## β-trisilicon tetranitride (P6_3/m), (Hf_Si + Si_N) complex, charge state +4, Cs symmetry
r2SCAN results
remark: further local modes may be missing
bond length Si-N (the shortest at the defect): 1.661 Å
net spin moment: 1 μB